Cd2HgMg2S4Se (space group Imm2) by DFT (r2SCAN) -> V/N 20 Å^3/atom
ScTiSi (space group P4/nmm) by PET-OMat-S (machine-learned potential) -> V/N 18 Å^3/atom
PdPt5Ge3 (space group Amm2) by PET-OMat-S (machine-learned potential) -> V/N 16 Å^3/atom
Ca2AuCu4As3 (space group P-4m2) by DFT (r2SCAN) -> V/N 18 Å^3/atom
Sc6Fe3Zn3BC2 (space group C2/m) by DFT-PBEsol -> V/N 15 Å^3/atom
ScTeI (space group Pmmn) by HSE06+D3 -> V/N 35 Å^3/atom
Ag5CuAu (space group P2/m) by EAM (force field) -> V/N 16 Å^3/atom
Tl2ReCl2Br4 (space group C2/m) by hybrid DFT (HSE06) (remark: not the ground state) -> V/N 31 Å^3/atom
half-Heusler VRuSb (space group F-43m) by MACE-MPA-0+D3(BJ) (machine-learned potential) -> V/N 18 Å^3/atom
Fe2Al (space group P-3m1) by MEAM (force field) -> V/N 12 Å^3/atom
Fe4Co3 (space group R-3m) by MACE-MPA-0 (machine-learned potential) -> V/N 12 Å^3/atom
Sr2Au2Sn (space group C2/m) by PET-MAD-S 1.6 (machine-learned potential) -> V/N 27 Å^3/atom
Zr2CoNiPd2Ge3 (space group Amm2) by HSE12s -> V/N 15 Å^3/atom
Y2GaGe2 (space group C2/m) by DFT (LDA) -> V/N 20 Å^3/atom
TaNb2Mo3 (space group Cmm2) by DFT (r2SCAN) -> V/N 17 Å^3/atom
Mg2HgZnSe2S2 (space group C2) by DFT-PBEsol -> V/N 24 Å^3/atom
InGaAlSb3 (space group Amm2) by PET-OMat-S (machine-learned potential) -> V/N 26 Å^3/atom
Pd8ZnIn2 (space group C2/m) by PET-OMat-S (machine-learned potential) -> V/N 16 Å^3/atom
YRh2PdGa4 (space group R-3m) by PET-MAD-S 1.6 (machine-learned potential) -> V/N 16 Å^3/atom
InGaAl8P8Sb2 (space group C2) by DFT (r2SCAN) -> V/N 22 Å^3/atom
KClF2 (space group R-3m) by hybrid DFT (HSE06) -> V/N 24 Å^3/atom
IrP2 (space group P21/c) by DFT (LDA) -> V/N 15 Å^3/atom
Cd3Zn2Te5 (space group I-4m2) by bond-order (force field) -> V/N 31 Å^3/atom
KCaBrI2 (space group P21/m) by hybrid DFT (HSE06) (remark: doubtful: it relaxed to a cell whose proportions differ from the given one's by over 8%) -> V/N 44 Å^3/atom